Cs2Cu2AuI6 [C2/m] by r²SCAN+rVV10 => EFG Vzz (Au) 32.5 ×10²¹ V/m², (Vxx − Vyy)/Vzz at the Au site 0.00, magnitude of e²qQ/h at the Au site 430 MHz, max. NQR freq. (Au) 215 MHz
Gd2IrLiO6 [P21/c] by r²SCAN => EFG Vzz (Ir) 22.7 ×10²¹ V/m², (Vxx − Vyy)/Vzz at the Ir site 0.33, magnitude of e²qQ/h at the Ir site 448 MHz, max. NQR freq. (Ir) 228 MHz
CoLa4Rh [C2/m] by r²SCAN => EFG Vzz (Co) -1.02 ×10²¹ V/m², (Vxx − Vyy)/Vzz at the Co site 0.94, magnitude of e²qQ/h at the Co site 10.3 MHz, max. NQR freq. (Co) 2.00 MHz, (Vxx − Vyy)/Vzz at the Rh site 0.03
AuMoTi3 [Cmcm] by r²SCAN => EFG Vzz (Au) -1.46 ×10²¹ V/m², (Vxx − Vyy)/Vzz at the Au site 0.40
Ca2Pt2Si [Fdd2] by r²SCAN => EFG Vzz (Pt) 34.8 ×10²¹ V/m², (Vxx − Vyy)/Vzz at the Pt site 0.66
BaIn12Ir6 [R-3m] by r²SCAN => EFG Vzz (Ir) 4.24 ×10²¹ V/m², (Vxx − Vyy)/Vzz at the Ir site 0.72, magnitude of e²qQ/h at the Ir site 83.7 MHz, max. NQR freq. (Ir) 45.3 MHz
Hf2IrNb [P4/mmm] by r²SCAN => EFG Vzz (Ir) -20.3 ×10²¹ V/m², (Vxx − Vyy)/Vzz at the Ir site 0.00, magnitude of e²qQ/h at the Ir site 401 MHz, max. NQR freq. (Ir) 200 MHz
YScIr2Ge4 [Immm] by r²SCAN => EFG Vzz (Ir) -13.5 ×10²¹ V/m², (Vxx − Vyy)/Vzz at the Ir site 0.46, magnitude of e²qQ/h at the Ir site 266 MHz, max. NQR freq. (Ir) 138 MHz
Au2BiCa5 [I4/mcm] by r²SCAN => EFG Vzz (Au) -10.4 ×10²¹ V/m², (Vxx − Vyy)/Vzz at the Au site 0.13, magnitude of e²qQ/h at the Au site 137 MHz, max. NQR freq. (Au) 68.8 MHz, EFG Vzz (Bi) 0.84 ×10²¹ V/m²
Ca2Pd2Pt [Immm] by r²SCAN => EFG Vzz (Pt) 19.1 ×10²¹ V/m², (Vxx − Vyy)/Vzz at the Pt site 0.49
Ba6AuAs2 [C2/m] by r²SCAN+rVV10 => EFG Vzz (Au) 20.4 ×10²¹ V/m², (Vxx − Vyy)/Vzz at the Au site 0.31, magnitude of e²qQ/h at the Au site 270 MHz, max. NQR freq. (Au) 137 MHz, (Vxx − Vyy)/Vzz at the As site 0.11
Ag2AuSb [I4/mmm] by r²SCAN => EFG Vzz (Au) 1.44 ×10²¹ V/m², (Vxx − Vyy)/Vzz at the Au site 0.00, magnitude of e²qQ/h at the Au site 19.1 MHz, max. NQR freq. (Au) 9.54 MHz
Au2Pd4Pt3 [C2/m] by r²SCAN => EFG Vzz (Au) -2.25 ×10²¹ V/m², (Vxx − Vyy)/Vzz at the Au site 0.85, magnitude of e²qQ/h at the Au site 29.8 MHz, max. NQR freq. (Au) 16.6 MHz
CuLaPtSi2 [I-4m2] by r²SCAN => EFG Vzz (La) -0.74 ×10²¹ V/m², magnitude of e²qQ/h at the La site 3.69 MHz, max. NQR freq. (La) 0.790 MHz, EFG Vzz (Pt) -5.74 ×10²¹ V/m², (Vxx − Vyy)/Vzz at the Pt site 0.00
IrSiTi [Pnma] by r²SCAN => EFG Vzz (Ir) -8.02 ×10²¹ V/m², (Vxx − Vyy)/Vzz at the Ir site 0.48
BaCoOsO6 [P312] by r²SCAN+U => EFG Vzz (Os) -24.8 ×10²¹ V/m², (Vxx − Vyy)/Vzz at the Os site 0.07, magnitude of e²qQ/h at the Os site 516 MHz, max. NQR freq. (Os) 258 MHz
Ga2PtTi3 [P4/mmm] by r²SCAN => EFG Vzz (Pt) -11.8 ×10²¹ V/m², (Vxx − Vyy)/Vzz at the Pt site 0.00
Sc2AuC [P63/mmc] by r²SCAN => EFG Vzz (Au) 3.29 ×10²¹ V/m², (Vxx − Vyy)/Vzz at the Au site 0.00
Ca2AuSi3 [Fmmm] by r²SCAN => EFG Vzz (Au) 38.0 ×10²¹ V/m², (Vxx − Vyy)/Vzz at the Au site 0.03, magnitude of e²qQ/h at the Au site 502 MHz, max. NQR freq. (Au) 251 MHz
Au2Co3Ga8 [Cmmm] by r²SCAN => EFG Vzz (Au) -5.46 ×10²¹ V/m², (Vxx − Vyy)/Vzz at the Au site 0.27, magnitude of e²qQ/h at the Au site 72.2 MHz, max. NQR freq. (Au) 36.5 MHz
AuCaFeP [P4/nmm] by r²SCAN => EFG Vzz (Au) 45.0 ×10²¹ V/m², (Vxx − Vyy)/Vzz at the Au site 0.07, magnitude of e²qQ/h at the Au site 596 MHz, max. NQR freq. (Au) 298 MHz
AuMoPd2 [R-3m] by r²SCAN => EFG Vzz (Mo) 1.42 ×10²¹ V/m², magnitude of e²qQ/h at the Mo site 0.754 MHz, max. NQR freq. (Mo) 0.226 MHz
Nb2Ni3Pt3 [R32] by r²SCAN => EFG Vzz (Pt) 12.9 ×10²¹ V/m², (Vxx − Vyy)/Vzz at the Pt site 0.20
CuIrS4 [P21/c] by r²SCAN => EFG Vzz (Ir) -5.53 ×10²¹ V/m², (Vxx − Vyy)/Vzz at the Ir site 0.85